Simulation summary

We ran mBJ on ordered Sn₀.₅Ge₀.₅Se₂ (space group C2/m) and found that its hole mass (harmonic mean over directions) is 0.472 m_e.

We ran DFT (r2SCAN) on Mg₂Hg₃Zn₃Se₈ (space group P3m1) and found that its hole mass (harmonic mean over directions) is 0.236 m_e.